Calculated properties

monoclinic Co2IrRu in C2/m, under uniaxial strain of +1.6% in the [010] direction, other dimensions fixed by PBEsol → density of states N(E) averaged over approximately EF ± 0.2 eV 1.486 states/eV per atom, ⟨vF⟩ 3.226 10⁵ m/s, DOS spin polarization near EF -9.44 %, largest single-site spin moment (m_max) 1.327 Bohr magnetons